Simulation summary

BaAl2P2 [P21/c] by r²SCAN → density of states effective mass for electrons 1.6 m₀, effective density of states at the conduction band edge at 300 K 5.3e+19 cm^-3, gap to the next-higher conduction band 0.00 eV, effective mass of a hole (m*h) 1.0 m₀, mh* (DOS) 2.7 m₀, effective density of states for holes at T = 300 K 1.1e+20 cm^-3
gamma-MnS [P63mc] by r²SCAN → density of states effective mass for electrons 3.2 m₀, effective density of states at the conduction band edge at 300 K 1.4e+20 cm^-3, CB1–CB2 separation within the CBM spin channel 0.00 eV, effective mass of a hole (m*h) 3.9 m₀, mh* (DOS) 6.6 m₀, effective density of states for holes at T = 300 K 4.3e+20 cm^-3
Rb2Cr2GeSe6 [C2/m] by r2SCAN+rVV10 → density of states effective mass for electrons 3.0 m₀, effective density of states at the conduction band edge at 300 K 1.3e+20 cm^-3, CB1–CB2 separation within the CBM spin channel 0.10 eV, effective mass of a hole (m*h) 0.93 m₀, mh* (DOS) 1.9 m₀, effective density of states for holes at T = 300 K 6.6e+19 cm^-3
Cd5PoS4 [I-4m2] by r2SCAN+rVV10 → density of states effective mass for electrons 0.086 m₀, effective density of states at the conduction band edge at 300 K 6.3e+17 cm^-3, gap to the next-higher conduction band 1.84 eV, effective mass of a hole (m*h) 0.46 m₀, mh* (DOS) 2.9 m₀, effective density of states for holes at T = 300 K 1.2e+20 cm^-3